First-principles data

At the LDA level, CaMgP2Te5Se (space group P1, #1) (remark: doubtful: it includes the strain energy of another functional's geometry) shows an energy of mixing from CaMgP2Se6 and CaMgP2Te6 in the R3 structure of 4.748 meV/atom.
According to rev-vdW-DF2, CaMgP2TeSe5 (space group P1, #1) has an energy of mixing from CaMgP2Se6 and CaMgP2Te6 in the R3 structure of 6.184 meV/atom.
According to LDA, CaMgP2Te3Se3 (space group P1) (remark: doubtful: it includes the strain energy of another functional's geometry) has an energy of mixing from CaMgP2Se6 and CaMgP2Te6 in the R3 structure of 7.566 meV/atom.